gamma-gallium selenide in R3m, +1% uniaxial strain along [1-100] by SevenNet-l3i5+D3(BJ) (machine-learned potential) → energy relative to the unstrained cell 0.514 meV/atom, uniaxial stress, positive in tension 0.671 GPa
Al<sub>5</sub>As<sub>4</sub>In<sub>2</sub>P<sub>3</sub> in R3m, +1% biaxial strain in the (0001) plane by GFN1-xTB (tight binding) → energy relative to the unstrained cell 1.705 meV/atom, mean in-plane stress, positive in tension 1.173 GPa
Ag2BiAsO6 in C2, +1.2% uniaxial strain along [100] by LDA → energy relative to the unstrained cell 0.880 meV/atom, uniaxial stress, positive in tension 1.729 GPa
Ga5AlP4Sb2 in Pmm2, -1.5% biaxial strain in the (001) plane by MACE-MPA-0 (machine-learned potential) → energy relative to the unstrained cell 3.168 meV/atom, mean in-plane stress, positive in tension -1.449 GPa
Pb<sub>5</sub>Rh<sub>4</sub>Sn<sub>3</sub> in P-43m, +1.2% uniaxial strain along [110] by AM05 → energy relative to the unstrained cell 0.294 meV/atom, uniaxial stress, positive in tension 0.476 GPa
chalcopyrite beryllium silicon nitride, -1% biaxial strain in the (110) plane by r2SCAN → energy relative to the unstrained cell 3.353 meV/atom, mean in-plane stress, positive in tension -6.112 GPa
Al<sub>2</sub>GaN<sub>4</sub>Sc in Pm, -1% biaxial strain in the (100) plane by r2SCAN → energy relative to the unstrained cell 2.735 meV/atom, mean in-plane stress, positive in tension -3.659 GPa
B<sub>2</sub>Ba<sub>2</sub>CdO<sub>6</sub> in C2/m, +3% uniaxial strain along [010], other dimensions held by PBEsol → energy relative to the unstrained cell 7.438 meV/atom, uniaxial stress, positive in tension 5.724 GPa